{"formula": "ZrV3N4", "sg": "Cmmm", "xc": "PET-OMat-S (machine-learned potential)", "remark": "not the ground state", "volume [Å³/atom]": 10}
{"formula": "monoclinic ordered Sc0.5Al0.5N", "sg": "Cm", "case": "on the lattice of ScGaN2", "xc": "DFT-LDA", "hole mass (harmonic mean over directions) [m_e]": 0.677}
{"formula": "Cs2HfCl6", "sg": "Fm-3m", "case": "-1.5% biaxial strain in the (110) plane", "xc": "DFT (PBEsol)", "energy relative to the unstrained cell [meV/atom]": 1.264, "mean in-plane stress, positive in tension [GPa]": -0.359}
{"formula": "GdMn4In8", "sg": "I4/mmm", "xc": "PBE+U", "largest spin moment on one atom [μB]": 7.020}